Simulation summary

the first intermediate in the aqueous cleavage of the Si-O bond of Si(OH)3-OB(OH)2 (a cluster model of borosilicate glass) by HF2⁻, 3 further explicit waters, etchant at 1 mol/L, associative path; at this point: adduct by B3LYP-D4/C-PCM => Si-O bond distance (bond to the leaving group) 1.736 Å, internuclear separation R(Si–F) of the new bond 1.761 Å, angle between the newly formed bond and the leaving-group bond 179 degrees
bare W(110), ordered monolayer of the phosphonic acid C18H39O3P (R-PO(OH)2 → RPO3* + H2, R = octadecyl), 4.04 molecules per nm², 2 per cell by r2SCAN+rVV10 on rev-vdW-DF2 geometries (remark: not checked against measurements) => ΔE_rxn per molecule (vs uncoated surface + gas, negative if favourable) -5.01 eV, WF of the uncoated surface 5.02 eV
SiH3Cl* → SiH2Cl* + H* on the Ni/Si-terminated NiSi(010) surface (lattice parameters b < a < c) by RPBE//rev-vdW-DF2 => intrinsic activation energy of the surface step, from the adsorbed reactant 0.16 eV, transition-state energy relative to the gas-phase reactant -0.06 eV
wurtzite gallium(III) nitride in P63mc, (H_i + H_i) complex, in its lowest form at each charge by DFT-HSE06 (remark: the pair may not be bound; not checked against measurements) => thermodynamic transition level ε(+2/0) relative to the valence band maximum at a hydrostatic volumetric strain of -1.5% 1.762 eV, thermodynamic transition level ε(+2/0) relative to the valence band maximum at a hydrostatic volumetric strain of +1.5% 1.898 eV, thermodynamic transition level ε(+2/0) relative to the valence band maximum under -2% biaxial strain in the (001) plane 1.676 eV, thermodynamic transition level ε(+2/0) relative to the valence band maximum under +2% biaxial strain in the (001) plane 1.835 eV, defect level E(+2/0) − E_v in the most stable orientation, uniaxially stressed along [100] to -1% strain 1.771 eV, defect level E(+2/0) − E_v in the most stable orientation, uniaxially stressed along [100] to +1% strain 1.827 eV
gaseous Mo(allyl), name: (allyl)molybdenum by ωB97M-V//ωB97X-D3(BJ) (remark: a ground state's spin is unsure) => Mo 5s character of the excess-electron orbital in the relaxed anion 56 %, Mo 4d character of the excess-electron orbital in the relaxed anion 14 %, C 2p character of the excess-electron orbital in the relaxed anion 5 %, portion of the geometry-optimised anion's extra-electron orbital falling outside the shells occupied in the free atoms 21 %, r_rms of the extra electron's orbital in the relaxed anion 2.7 Å
zircon-type hafnium orthosilicate, Y_Hf, charge -1, atom: Hf with 8 O at 2.09 to 2.33 Å, 3.6 Å from the defect by PBEsol ΔSCF on r2SCAN geometries (remark: such values missed their lab check, which had only other elements; the frozen core may make Hf's shifts 10 to 20% too large) => Hf 4f binding energy shift with respect to the pristine bulk -0.32 eV
Sc/Nb co-substituted Pca2₁ HfO2 (Sc on 12.5% of cation sites, Nb on 12.5% of cation sites), stress-free, one quasi-random Hf24Sc4Nb4O64 cell, uniform polarization reversal with the polar and spacer layers swapping roles by r2SCAN+rVV10 (remark: this method missed its lab check; real films switch at far lower fields) => forward-switching intrinsic E_c, from the steepest gradient of the energy–polarization path 14.3 MV/cm, intrinsic coercive field from max. dE/dP along the path, backward switching 13.5 MV/cm
gaseous GaMeF, name: fluoro(methyl)gallium by ωB97M-V//ωB97X-D3(BJ) => ΔE_relax (cation, neutral geometry → cation geometry) -1.13 eV, anion relaxation energy (E_relaxed − E_neutral geometry) -0.32 eV